Calculated properties

- monoclinic C$_6$H$_{15}$ClN$_2$O in #4: r²SCAN+rVV10 theoretical bandgap energy 4.97 eV